Calculated properties

With GGA-PBEsol, we obtain for Ce1 In2 La2 [Immm] an average volume per atom of 29.8 Å3/atom.
Calculations on a neutral vacant K site (site 1 of 2) in K2 Nb1 O6 Ti1 [P4mm] (30-atom simulation cell) with r²SCAN yield a D(E) averaged from about 0.4 eV below to about 0.4 eV above E_F of 0.339 states/eV per atom, a spin polarization around the Fermi energy of -78.19 %, a net μ_spin per cell of 3.989 Bohr magnetons and a largest local spin magnetic moment μ_spin of 0.548 Bohr magnetons.
Calculations on the (110) face of Ba1 P1 Zn1 [C2/m] (11.7 Å thick layer) with r²SCAN yield a calculated VBM–CBM gap of 0.37 eV.
Calculations on Pb replacing Ti (7-fold site) in Se4 Ti5 [I4/m] (on 1 of 15 sublattice sites) with r²SCAN yield a D(E) averaged from about 0.4 eV below to about 0.4 eV above E_F of 0.676 states/eV per atom.
With HSE, we obtain for NbMoCo2Si2 [Pmn21] an average volume per atom of 12.6 Å3/atom.
Calculations on Sc6Se2TeS3 [C2] with GGA-PBEsol yield a formation enthalpy of -1.73 eV/atom.
With HSE, we obtain for the (100) face of Ag1 Al2 Cu4 [I4/mmm] (6.0 Å thick layer) (remark: doubtful: the cells may differ in a second way, such as a distortion that only some of them made, so their differences needn't come from the stated change) a D(E) averaged from about 0.2 eV below to about 0.2 eV above E_F of 0.270 states/eV per atom.
With HSE, we obtain for the (001) surface of Au3Cu2 [Immm] (22.5 Å film) a calculated VBM–CBM gap of 0.00 eV.
Calculations on the (11-20) face of Bi1 La3 S2 [P-3m1] (8.6 Å thick layer) with PET-OMAD-S (machine-learned potential) yield a surface energy σ of 0.72 J/m^2.
With HSE06+D3(BJ), we obtain for Hf3 S5 Te1 [P31m] a calculated largest spacing between adjacent energy levels near the Fermi level of 1.536 eV and a calculated HOMO-LUMO energy gap ΔE_HL of 1.536 eV.
Calculations on tricalcium dinitride [C2/m] with HSE yield a unit-cell edge length a of 14.94 angstrom, a cell parameter along the b axis of 3.772 angstrom and a length of lattice vector c of 9.298 angstrom.
With HSE, we obtain for the (001) face of S1 Sc3 Se2 [Immm] (5.7 Å thick layer) a D(E) averaged from about 0.2 eV below to about 0.2 eV above E_F of 0.385 states/eV per atom.